DFT results

MnSnF6 (R-3)
functional: r2SCAN meta-GGA
incompressibility: 16 GPa

HgCd4Te5 (I-4), (130) surface
functional: r²SCAN+rVV10
specific surface energy: 0.4 J m⁻²